{"formula": "C40 chromium disilicide", "sg": "P6_222, no. 180", "xc": "PBEsol+DMFT", "largest lasting moment of a d shell in the paramagnet [μB]": 0.066, "largest instantaneous moment of a d shell [μB]": 1.808}
{"formula": "ScMnNi2", "sg": "P4/mmm, no. 123", "xc": "PBEsol+DMFT", "largest lasting moment of a d shell in the paramagnet [μB]": 3.484, "largest instantaneous moment of a d shell [μB]": 3.640}
{"formula": "VPd2Pt", "sg": "P4/mmm", "xc": "PBEsol+DMFT", "largest lasting moment of a d shell in the paramagnet [μB]": 1.476, "largest instantaneous moment of a d shell [μB]": 2.297, "mass enhancement of the quasiparticles": 2.285}
{"formula": "D019 Fe3Ga", "sg": "P63/mmc", "case": "+1.6% biaxial strain in the (10-10) plane", "xc": "PBEsol+DMFT", "largest lasting moment of a d shell in the paramagnet [μB]": 1.678, "largest instantaneous moment of a d shell [μB]": 2.274}
{"formula": "NiAuAl2", "sg": "P3m1, no. 156", "xc": "PBEsol+DMFT", "largest lasting moment of a d shell in the paramagnet [μB]": 0.078, "largest instantaneous moment of a d shell [μB]": 0.959, "mass enhancement of the quasiparticles": 1.227}
{"formula": "NiY2SiO6", "sg": "R-3, no. 148", "xc": "PBEsol+DMFT", "largest lasting moment of a d shell in the paramagnet [μB]": 1.858, "largest instantaneous moment of a d shell [μB]": 1.901}
{"formula": "Sc2Co3Pt", "sg": "R-3m, no. 166", "xc": "PBEsol+DMFT", "largest lasting moment of a d shell in the paramagnet [μB]": 0.455, "largest instantaneous moment of a d shell [μB]": 1.506, "mass enhancement of the quasiparticles": 1.649}
{"formula": "HfV2N3", "sg": "P-6m2", "xc": "PBEsol+DMFT", "largest lasting moment of a d shell in the paramagnet [μB]": 0.126, "largest instantaneous moment of a d shell [μB]": 1.696, "mass enhancement of the quasiparticles": 1.190}
{"formula": "VWIr2", "sg": "Cmmm", "xc": "PBEsol+DMFT", "largest lasting moment of a d shell in the paramagnet [μB]": 0.241, "largest instantaneous moment of a d shell [μB]": 1.852, "mass enhancement of the quasiparticles": 1.145}
{"formula": "MnFeAl2", "sg": "P4/mmm, no. 123", "case": "+1% biaxial strain in the (100) plane", "xc": "PBEsol+DMFT", "largest lasting moment of a d shell in the paramagnet [μB]": 2.296, "largest instantaneous moment of a d shell [μB]": 2.771}
{"formula": "SrCdCu4O6", "sg": "Pmm2, no. 25", "case": "+3.6% biaxial strain in the (001) plane", "xc": "PBEsol+DMFT", "largest lasting moment of a d shell in the paramagnet [μB]": 0.831, "largest instantaneous moment of a d shell [μB]": 0.936}
{"formula": "Rh6ZnGaSn4", "sg": "P6/mmm, no. 191", "case": "on the lattice of Co6ZnGaSn4", "xc": "PBEsol+DMFT", "largest lasting moment of a d shell in the paramagnet [μB]": 0.083, "largest instantaneous moment of a d shell [μB]": 1.134, "mass enhancement of the quasiparticles": 1.102}